First-principles data

Within B3LYP-D4/C-PCM, the first intermediate in the aqueous cleavage of the Si-Si bond of SiH(OH)-SiH2 in the ring SiH(OH)(SiH2)3 (a cluster model of amorphous silicon) by HF (3 further explicit waters, etchant at 1 mol/L, associative path; at this point: adduct) is found to have a Si-Si distance (bond to the leaving group) of 2.541 Å, a Si-F distance (new bond) of 1.775 Å and an angle between the new bond and the bond to the leaving group of 176 degrees. Within B3LYP-D4/C-PCM, the first transition state in the aqueous cleavage of the Si-Si bond of Si(SiH3)(OH)2-SiH3 (a cluster model of silicon) by NH2O⁻ (3 further explicit waters, etchant at 1 mol/L, associative path; at this point: Si-O forms) is found to have a Si-Si distance (bond to the leaving group) of 2.350 Å, a magnitude of the imaginary frequency of 67 cm-1, a Si-O distance (forming bond) of 2.444 Å and an angle between the forming bond and the bond to the leaving group of 81 degrees. Within B3LYP-D4/C-PCM, the first transition state in the aqueous cleavage of the Si-Si bond of Si(SiH3)3-SiH3 (a cluster model of silicon) by water (3 further explicit waters, in pure water, direct path with no adduct; at this point: Si-O forms, Si-Si breaks and H transfer) is found to have a Si-Si distance (bond to the leaving group) of 2.933 Å, a magnitude of the imaginary frequency of 75 cm-1, a Si-O distance (forming bond) of 1.725 Å and an angle between the forming bond and the bond to the leaving group of 82 degrees. the third transition state in the aqueous cleavage of the Si-Si bond of SiH(SiH3)(OH)-SiH3 (a cluster model of silicon) by F⁻ (3 further explicit waters, etchant at 1 mol/L, associative path; at this point: H transfer) was studied in B3LYP-D4/C-PCM, where its Si-Si distance (bond to the leaving group) equals 4.029 Å and its magnitude of the imaginary frequency equals 829 cm-1. Within B3LYP-D4/C-PCM, the third transition state in the aqueous cleavage of the Si-Si bond of Si(OH)3-SiH3 (a cluster model of silicon) by water (helped by F⁻) (3 further explicit waters, etchant at 1 mol/L, associative path; at this point: 3 H transfers) is found to have a Si-Si distance (bond to the leaving group) of 4.108 Å and a magnitude of the imaginary frequency of 889 cm-1. the intermediate in the aqueous cleavage of the Si-Si bond of Si(SiH3)3-SiH3 (a cluster model of silicon) by HF (3 further explicit waters, etchant at 1 mol/L, associative path; at this point: adduct) was studied in B3LYP-D4/C-PCM, where its Si-Si distance (bond to the leaving group) equals 2.591 Å, its Si-F distance (new bond) equals 1.790 Å and its angle between the new bond and the bond to the leaving group equals 179 degrees. the second transition state in the aqueous cleavage of the Si-Si bond of Si(OH)-Si across the dimer of a nine-atom cage cut from Si(100) and capped with H (a cluster model of silicon) by HF2⁻ (3 further explicit waters, etchant at 1 mol/L, associative path; at this point: Si-Si breaks) was studied in B3LYP-D4/C-PCM, where its Si-Si distance (bond to the leaving group) equals 3.210 Å and its magnitude of the imaginary frequency equals 47 cm-1. the second transition state in the aqueous cleavage of the Si-Si bond of Si(BH3⁻)(SiH3)(OH)-SiH3 (a cluster model of silicon with boron) by OH⁻ (3 further explicit waters, etchant at 1 mol/L, associative path; at this point: Si-Si breaks) was studied in B3LYP-D4/C-PCM (remark: continuum solvation is poor at so high a charge), where its Si-Si distance (bond to the leaving group) equals 3.043 Å and its magnitude of the imaginary frequency equals 69 cm-1.